Calculated properties

a-Si₄O₅N₂, reaction Si-O + HBr → Si-Br + H-O of one molecule with one Si-O bond, at a typical Si–O–Si linkage of 149°, breaking bond 1.61 Å, target Si bonded to 3 O and 1 N, leaving O to 2 Si | r2SCAN+rVV10 (remark: this method missed its lab check on reaction energies; a learned potential made the glass; the attacked bond doesn't fully break) | reaction energy (from the free gas and the empty glass, negative if favourable): 1.91 eV